DFT results

KMo₂TeF₅ (space group P4/mmm, tetragonal) was studied in r²SCAN+U, where its density equals 4.33 g cm⁻³, its energy relative to the most stable decomposition products equals 197 meV atom⁻¹ and its DOS(EF) equals 0.14 per eV per atom.

SrSmIr (space group Pbcm, orthorhombic) was studied in r2SCAN, where its mean atomic volume equals 29.5 Å^3/atom.

Rh₂MoO₆ (space group P4₂/mnm, tetragonal) was studied in PBE, where its calculated bandgap energy equals 0.00 eV.

Within r2SCAN, CaMgC (space group Pnma) is found to have a mean atomic volume of 18.4 Å^3/atom.